cubic perovskite KNiF$_{3}$(100) slab by r2SCAN+U -> surface energy 0.61 J/m2